DFT results

Crystal & Symmetry & Theory & E_CBM − E(Ce³⁺ 5d) [eV] \\
\hline
Sr₃K₂Br₈ & C2 & r2SCAN+U, at the excited state's structure & 1.85 \\